crystal	case	functional	remark	length of the O atom's shortest bond, to Ti [Å]	Bader charge of the O atom [e]
O substituting for N in a stack of amorphous HfO2 sandwiched between TiN(111) electrodes, with 5.2 nm⁻² of excess O	1.1 Å deep in the electrode from interface 1, site with 6 Ti nearest neighbours, areal density 8.6×10¹³ cm⁻²	r2SCAN meta-GGA	one site in one model	2.08	-1.49